- CrTiCoSi [F-43m, #216]: DFT-PBEsol formation energy -0.5 eV/atom
- Cs3PS4 [I-43m, #217]: hybrid DFT (HSE06) calculated lowest direct band-gap energy E_dir 3.918 eV
- MoVSe4 [P-6m2, #187]: rMS-RPBEl (remark: doubtful: it includes the strain energy of another functional's geometry) formation energy -0.6 eV/atom
- ScHfB4 [Immm, #71]: DFT-PBEsol D(E) averaged from about 0.2 eV below to about 0.2 eV above EF 0.197 states/eV per atom, Hill shear modulus 235.7 GPa, polycrystalline Young's modulus (Hill) 528.0 GPa, free-carrier plasma energy averaged over all directions 5.407 eV, orientation-averaged ρλ product 12.54 10⁻¹⁶ Ω m², Poisson's ratio (Voigt–Reuss–Hill average) 0.120
- Ti3Mg2 [R-3m, #166]: DFT (r2SCAN) net magnetization 0.4 μB per atom
- IrRh4Al5 [P4/m, #83]: WC D(E) averaged from about 0.2 eV below to about 0.2 eV above EF 0.294 states/eV per atom
- KAgO2 [Cmcm, #63]: DFT (r2SCAN) mass density 3.979 g cm⁻³, nearest-neighbor distance averaged over all atoms 2.164 Å, cell parameter a 4.164 Å, length of lattice vector b 12.13 Å, c-axis length 5.914 Å, average distance from K to its 6 nearest neighbors 2.751 Å
- D019 Ti3In: DFT-PBEsol mean atomic volume 17 Å³/atom
- Cu2Te2S [C2/m, #12], +1.5% biaxial strain in the (001) plane: DFT-PBEsol D(E) averaged from about 0.2 eV below to about 0.2 eV above EF 0.445 states/eV per atom, strain energy Es 1.378 meV per atom, average in-plane stress (tensile positive) 0.677 GPa
- CuBiS2 [R-3m, #166]: SCAN+rVV10 formation energy -0.2 eV/atom [experiment: CuBiS2 (Pnma): formation enthalpy -138.2 kJ/mol (298 K, EMF)]
- ordered HgAs1.5P0.5 [Pc, #7]: PET-OMat-S (machine-learned potential) incompressibility 41 GPa
- ZnGa2SnN4 [Pmm2, #25]: hybrid DFT (HSE06) calculated Eg 1.1 eV
- Cs2SnHgBr6 [R-3]: PET-OMAD-S (machine-learned potential) formation energy -1.2 eV/atom
- MgPb2S2Se [I4/mmm, #139], at 2 GPa: hybrid DFT (HSE06) calculated Eg 1.5 eV
- ordered Rb0.5Na0.5Mg0.25Zn0.75As [Fmm2, #42], at 3 GPa: PET-OMat-S+D3(BJ) (machine-learned potential) mean atomic volume 22 Å³/atom
- KRb2Cu3P2 [R-3m, #166]: hybrid DFT (HSE06) formation energy -0.4 eV/atom